First-principles data

Q: What does a hydrogen-like model (on r²SCAN+rVV10's band mass) give for Se_N in antiperovskite Mg3AsN (remark: a hydrogen-like estimate)?
A: The HSE06 selenium donor ionization energy is 0.01 eV and the HSE06 trap depth of the deepest defect level, relative to the nearest band edge is 0.01 eV.